Computed values

AgAuF4 (101) [I4/mcm] on BN (0001) [P6_3/mmc] by r²SCAN+rVV10 with HSE06 band edges → valence band lineup (film measured from the substrate) -1.15 eV, conduction band lineup (film measured from the substrate) -4.37 eV
BP (111)B [F-43m] on MoS2 (0001) [P6_3/mmc] by r²SCAN+rVV10 with HSE06 band edges → valence band lineup (film measured from the substrate) 0.59 eV, conduction band lineup (film measured from the substrate) 1.10 eV
Ag2O (100) [Pn-3m] on BaSe (100) [Fm-3m] by r²SCAN+rVV10 with HSE06 band edges → valence band lineup (film measured from the substrate) -0.16 eV, conduction band lineup (film measured from the substrate) -1.80 eV
SnO2 (110) [P4_2/mnm] on AlO2H (100) [Pnma] by r²SCAN+rVV10 with HSE06 band edges → valence band lineup (film measured from the substrate) 0.02 eV, conduction band lineup (film measured from the substrate) -4.98 eV
AgCoO2 (10-10) [P6_3/mmc] on InGaP2 (100) [P-4m2] [zincblende (110)] by r²SCAN+rVV10 with HSE06 band edges → valence band lineup (film measured from the substrate) -0.95 eV, conduction band lineup (film measured from the substrate) 0.07 eV
SiO2 (110) [I-42d] on InN (10-10) [P6_3mc] by r²SCAN+rVV10 with HSE06 band edges → valence band lineup (film measured from the substrate) -3.42 eV, conduction band lineup (film measured from the substrate) 3.73 eV
BN (0001) [P6_3/mmc] on Y2Si2O7 (110) [C2/m] by r²SCAN+rVV10 with HSE06 band edges → valence band lineup (film measured from the substrate) 0.29 eV, conduction band lineup (film measured from the substrate) -0.81 eV
B6O (01-12) [R-3m] on MgSiN2 (010) [Pna2_1] by r²SCAN+rVV10 with HSE06 band edges → valence band lineup (film measured from the substrate) 1.84 eV, conduction band lineup (film measured from the substrate) -0.94 eV
LiTaO3 (11-20) [R3c] on MgS (100) [Fm-3m] by r²SCAN+rVV10 with HSE06 band edges → valence band lineup (film measured from the substrate) -3.04 eV, conduction band lineup (film measured from the substrate) -1.63 eV
PbS (110) [Fm-3m] on BeSe (110) [F-43m] by r²SCAN+rVV10 with HSE06 band edges → valence band lineup (film measured from the substrate) 0.57 eV
AlInAs2 (001) [P-4m2] [zincblende (100)] on CuBr (100) [F-43m], coincidence cell 2 by r²SCAN+rVV10 with dielectric-dependent hybrid r²SCAN band edges (remark: not checked against measurements) → valence band lineup (film measured from the substrate) 0.28 eV, conduction band lineup (film measured from the substrate) -0.81 eV
Ge (110) [Fd-3m] on AlAs (110) [F-43m] by r²SCAN+rVV10 → valence band lineup (film measured from the substrate) 1.18 eV [expt.: the interface of Ge with AlAs: valence band offset 0.93 eV (Ge's edge is the higher, 300 K)]
Mg2Ge (110) [Fm-3m] on NbRuSb (110) [F-43m] by r²SCAN+rVV10 with HSE06 band edges → valence band lineup (film measured from the substrate) 0.31 eV, conduction band lineup (film measured from the substrate) -0.26 eV
YScO3 (110) [Pnma] on Sb2TeSe2 (0001) [R3m] by r²SCAN+rVV10 with HSE06 band edges → valence band lineup (film measured from the substrate) -1.22 eV, conduction band lineup (film measured from the substrate) 4.58 eV
SrCl2 (110) [Fm-3m] on Ba3As14 (010) [P2_1/c] by r²SCAN+rVV10 with HSE06 band edges → valence band lineup (film measured from the substrate) -2.89 eV, conduction band lineup (film measured from the substrate) 2.00 eV
R3m InSe(0001) on Fm-3m CeO2(111) by r²SCAN+rVV10 with HSE06 band edges → valence band lineup (film measured from the substrate) 1.24 eV, conduction band lineup (film measured from the substrate) -1.11 eV